detailed balance with unit sticking on rev-vdW-DF2 gives AlF₃* on γ-TiAl(110) with Al termination (remark: this method missed its lab check on binding energies) a log10 of the desorption rate constant in s⁻¹ (200 °C) of -5.8, a log10 of the desorption rate constant in s⁻¹ (300 °C) of -1.9 and a log10 of the desorption rate constant in s⁻¹ (400 °C) of 0.8.
r2SCAN+rVV10 predicts that BaZrO₃ crystallized in a perovskite lattice ((001) layer biaxially strained by 0%, I4/mcm space group) (remark: not checked against measurements; its symmetry isn't settled) has a mean bond length of Ba of 2.961 Å, a shortest bond of Ba of 2.904 Å, an effective coordination number of Ba of 11.9, a largest displacement of Ba from its ideal site of 0.00 Å, a mean bond length of Zr of 2.099 Å and a shortest bond of Zr of 2.098 Å.
HSE06 ΔSCF on r2SCAN+rVV10 geometries gives a surface O atom (bonded to 3 Hf; 4.7 Å below the adsorbate-free surface's top heavy atom; one of 3 alike) beside intact adsorbed SiMe3Cl on fluorinated monoclinic HfO₂(-111) with a surface F density of 18.3 × 10¹⁴ cm⁻² (0.76 nm⁻² coverage) (remark: its lab check passed, but had no case like this; the surface is metastable, as it has a lower form; a bond of the surface opens) a core-level O 1s binding energy (from the vacuum level of the adsorbate-free surface, calibrated to one measured line) of 537.47 eV and a core-level O 1s binding-energy shift (relative to the substrate's own line) of -0.48 eV.
binary-encounter-Bethe (BEB) theory on Hartree-Fock orbitals with an ωB97M-V threshold gives gaseous SnH(SiH3) (name: hydrido(silyl)tin) (remark: not checked against measurements) a peak total electron-impact ionization cross section of 9.97 Å² and an electron energy at the peak of the ionization cross section of 51 eV.
RPBE//r2SCAN+rVV10 predicts that the removal of one surface atom as H2O(g) on OH-terminated amorphous Ta₂O₅ (restructured, HF uptake of 0.8 molecules nm⁻²) (1.27 nm² surface cell) (remark: not checked against measurements; an upper bound; one patch of a glass that a learned potential made) has a removal energy (at the easiest site found, with any ligands taken from the surface) of 0.67 eV.
rev-vdW-DF2//r2SCAN+rVV10 gives the reaction [C4H9O3P]H* + HfCl4 → [C4H9O3P]HfCl3* + HCl at a full inhibitor layer of butylphosphonic acid (bound by BuPO3H2 + OH* → PC4H10O3* + H2O; 5.4 per nm²) on amorphous Al₂O₃ surface bearing 7.2 OH groups per nm² (1.11 nm² supercell) (remark: not checked against measurements; a product has no bond to the surface, and might desorb; one patch of a glass that a learned potential made; other bonds change too; the reference layer relaxed to a lower form; the slab has a lower form) a reaction energy (from the separated reactants to the separated products) of 0.43 eV.
r2SCAN-D4//ωB97X-D3(BJ) predicts that the gas-phase ion-pair formation e⁻ + GeCl2(NMe2)2 → GeCl(NMe2)2⁺ + Cl⁻ + e⁻ (remark: not checked against measurements) has a thermochemical threshold energy at 0 K of 6.91 eV.
r2SCAN-D4//ωB97X-D3(BJ) gives the gas-phase dissociative ionization e⁻ + BH3(NCMe) → BH2(NCMe) + H⁺ + 2 e⁻ (NCMe: acetonitrile) (remark: not checked against measurements) a thermochemical threshold energy at 0 K of 16.58 eV.
r2SCAN predicts that an O atom (bonded to 2 Ga and 1 Zn; 3.21 Å from the defect) at interstitial H (charge -1; as H on metal; nearest metals Ga at 1.6 Å, Zn at 1.8 Å, Zn at 2.5 Å, Ga at 2.6 Å and Zn at 2.7 Å) in amorphous phase of InGaZnO₄ (3 K/ps quench) (remark: such values missed their lab check; a learned potential made the glass; usually not the lowest form at this charge) has a quadrupole coupling C_Q of ¹⁷O of 5.69 MHz and a field-gradient asymmetry η of 0.22.
transition-state theory with Eckart tunneling on ωB97M-V//ωB97X-D3(BJ) predicts that the gas-phase reaction SiCl3(CH2CH2CH3) + Si(O)(OSiH3)3 → SiCl3(CH2CH2CH2) + Si(OH)(OSiH3)3 (second reactant: a molecular model of a non-bridging oxygen, which is an Si-O radical; surface modeled: silica) (remark: not checked against measurements; overstated, as the saddle lies below the reactants) has a log10 of the rate constant in cm³ molecule⁻¹ s⁻¹ (100 °C, high-pressure limit) of -15.3, a log10 of the rate constant in cm³ molecule⁻¹ s⁻¹ (200 °C, high-pressure limit) of -15.8, a log10 of the rate constant in cm³ molecule⁻¹ s⁻¹ (300 °C, high-pressure limit) of -16.1 and a log10 of the rate constant in cm³ molecule⁻¹ s⁻¹ (400 °C, high-pressure limit) of -16.2.
PBEsol predicts that the [1-10] step on the (110) surface of WSi₂ (C11b structure, unreconstructed, one layer high, from the vicinal (3 3 -2) surface with terraces 11.7 Å wide, second lowest-energy edge termination in PBEsol at midway chemical potentials, whose least coordinated atom is Si with 5 neighbours, stoichiometric, for the W atom with 7 neighbours within 3.13 Å) has an outward displacement from the bulk site (normal to the vicinal surface) of -0.13 Å, a mean change in its bond lengths from the bulk of -2.3 % and a centre of its occupied d states (relative to the Fermi level) of -2.35 eV.
LAK on r2SCAN geometries predicts that a Ga atom (neighbours O at 1.82, 1.83, 1.86 and 1.88 Å; H at 2.19 Å; nearest metal Ga at 3.01 Å; 2.19 Å from the defect) at interstitial H (charge 0; as H on metal; nearest metals Zn at 1.9 Å, Ga at 1.9 Å, Ga at 2.2 Å, Ga at 2.9 Å and Zn at 2.9 Å) in a-GaZnO (Ga:Zn = 5:1) (remark: a learned potential made the glass; the isotropic part lacks core polarization; this form is never the stable one in HSE06) has an isotropic ⁶⁹Ga hyperfine coupling of -60.5 MHz, a principal ⁶⁹Ga hyperfine value (smallest in size) of -58.0 MHz, a principal ⁶⁹Ga hyperfine value (middle in size) of -61.5 MHz and a principal ⁶⁹Ga hyperfine value (largest in size) of -62.1 MHz.